At the LDA level, ThSi2-type Si2Y shows a mean density of states in a window of roughly ±0.4 eV centred on E_F of 0.457 states/eV per atom.
At the HSE06 level, a Ni_{Y}^{×} center (14-fold site) in BiNi2Y5 in Fmmm, no. 69 (periodic cell with 32 atoms) shows a mean density of states in a window of roughly ±0.4 eV centred on E_F of 0.742 states/eV per atom.
At the PBEsol level, Mg6PtRh2 in P-3m1, no. 164 shows a mean density of states in a window of roughly ±0.4 eV centred on E_F of 0.333 states/eV per atom.
At the GFN1-xTB (tight binding) level, CSi7 in Pm, no. 6 shows a mean density of states in a window of roughly ±0.4 eV centred on E_F of 0.117 states/eV per atom.
According to GAM, a V_{Si}^{×} center (site 5 of 5) in C3Ge8Si5 in Cm, no. 8 (periodic cell with 48 atoms) has a mean density of states in a window of roughly ±0.4 eV centred on E_F of 0.197 states/eV per atom.
At the HSE06 level, a Cl_{Te} center in AsSc2Te in R-3m, no. 166 (1 out of 7) shows a mean density of states in a window of roughly ±0.4 eV centred on E_F of 0.375 states/eV per atom.
At the HSE06 level, CHfN2Ti3 in P1, no. 1 shows a mean density of states in a window of roughly ±0.4 eV centred on E_F of 0.261 states/eV per atom.
According to HSE06, a Ta_{Ti} center in GaNb6Ti in Amm2, no. 38 (1 out of 4) has a mean density of states in a window of roughly ±0.4 eV centred on E_F of 0.808 states/eV per atom.
At the SOGGA level, Mg2Zr6Co5Ru3 in Pm shows a mean density of states in a window of roughly ±0.4 eV centred on E_F of 0.570 states/eV per atom, a spin polarisation near the Fermi level of 14.34 % and a largest atomic spin magnetic moment of 0.593 μ_B.
At the r²SCAN level, a V_{La}^{×} center in La2Rh4Sb3Zr in P-4m2, no. 115 (periodic cell with 30 atoms) shows a mean density of states in a window of roughly ±0.4 eV centred on E_F of 0.684 states/eV per atom.
At the r²SCAN+SOC level, a V_{In}^{×} center (next to 2 Hf, 4 In and 6 Ti) in HfIn6Ti5 in Immm, no. 71 (periodic cell with 36 atoms) shows a mean density of states in a window of roughly ±0.4 eV centred on E_F of 0.803 states/eV per atom.
At the AM05 level, ScSi in Pnma, no. 62 shows a mean density of states in a window of roughly ±0.4 eV centred on E_F of 0.521 states/eV per atom.
According to LDA, GaNTi2 in P6_3/mmc, no. 194 has a mean density of states in a window of roughly ±0.4 eV centred on E_F of 0.435 states/eV per atom.
At the HISS level, Ge substituting for Ga in La6AuGa in C2/m (1 in 4) shows a mean density of states in a window of roughly ±0.4 eV centred on E_F of 0.737 states/eV per atom.
At the r²SCAN level, Cu6LaNi6 in C2/m, no. 12 shows a mean density of states in a window of roughly ±0.4 eV centred on E_F of 0.791 states/eV per atom.
According to HSE06, SrZn in Pnma has a mean density of states in a window of roughly ±0.4 eV centred on E_F of 0.727 states/eV per atom.